Calculated properties

Compound  Symmetry  Method  Result
NaCuScCl5 (sodium copper scandium chloride)  C2/c  DFT-r2SCAN  distance between the nearest copper and chlorine atoms 2.28 Å; distance between the nearest scandium and chlorine atoms 2.48 Å; distance between the nearest sodium and chlorine atoms 2.76 Å
FrAm(SeO4)2  P-1  DFT-r2SCAN  magnitude of m_s(Am) with SOC 5.25 μB; net spin moment μ_S from a spin-orbit calculation 5.84 μB per formula unit